First-principles data

formula  symmetry  method  lattice thermal conductivity in its best direction at 300 K by the Boltzmann equation in r2SCAN [W/(m K)]
Sc2In4O9  P-3c1  r²SCAN  10.42